DFT results

We ran r2SCAN with HSE06 band edges on an interstitial Mo atom in α-aluminum(III) oxide (at the chemical-potential limit giving the lowest formation energy, Δμ(Mo) = 0 eV (elemental reference)) (remark: a lower state may be missing; an unsure finite-size correction; the guest may have taken a host atom's site; not checked against measurements) and found that its defect formation energy at the valence band maximum (q = +5) is -7.54 eV, its defect formation energy at the valence band maximum (q = +4) is -6.30 eV, its defect formation energy at the valence band maximum (q = +3) is -3.85 eV and its defect formation energy at mid-gap is 8.31 eV.

When interstitial Cl in ferroelectric LiTaO3 [R3c] (with the pure elements as reservoirs) is calculated with HSE06 (remark: a lower state may be missing; the guest may have taken a host atom's site; not checked against measurements), the defect formation energy at the valence band maximum (q = +3) is -2.15 eV and the defect formation energy at the valence band maximum (q = +1) is 1.66 eV.